First-principles data

We ran r2SCAN on SrSnN2 (space group I-4m2) and found that its volume is 15.5 Å³/atom.